DFT results

Formula & System & Method & Remark & Initial-state chemical shift of the Zn 1s binding energy from its mean in the defect-free film [eV] & Defect-induced initial-state shift in the Zn 1s binding energy of the same atom [eV] \\
\hline
InGaZnO$_{4}$ (amorphous) & Zn atom (bonded to 4 O; 3.32 Å from the defect) at an O vacancy holding one H (charge -1; as H on metal; the missing O was bonded to 1 In, 1 Ga and 1 Zn; nearest metals Ga at 1.4 Å, In at 1.7 Å, Zn at 2.2 Å, Zn at 3.3 Å and In at 3.5 Å) & r²SCAN & not checked against measurements; a learned potential made the glass; metals trap two of the electrons, and in HSE06 such forms are almost never as stable as charge +1; without the cell's charged background, about 0.2 eV higher per unit of positive charge; with the core hole its sign may differ & -0.38 & 0.15 \\